Calculated properties

With HSE06, we obtain for Al1 P1 S1 Se3 (space group P1, no. 1) (remark: doubtful: it includes the strain energy of another functional's geometry) a formation energy of -0.5 eV per atom.
Calculations on Cu2 Pb1 S4 Zn1 (space group I-42m, no. 121) with SevenNet-0 (machine-learned potential) yield a formation energy of -0.4 eV per atom.
Calculations on Cd1 Se2 Te2 Zn3 (space group R3m, no. 160) with r2SCAN yield a formation energy of -0.6 eV per atom.
Calculations on B2 Ba1 S6 Si1 (space group P1, no. 1) with RPA@r²SCAN yield a formation energy of -1.2 eV per atom.
Calculations on Ni2 Si2 Y1 (space group I4/mmm, no. 139) with r2SCAN yield a formation energy of -0.9 eV per atom.
Calculations on Ba4SiGeS4Se4 (space group Pm) with BEEF-vdW yield a formation energy of -1.6 eV per atom.
Calculations on Ti2HfBi (space group P4/mmm) with LAK yield a formation energy of 0.0 eV per atom.
Calculations on Au1 Pd1 Sb1 (space group F-43m, no. 216) with PET-OMat-S (machine-learned potential) yield a formation energy of -0.1 eV per atom.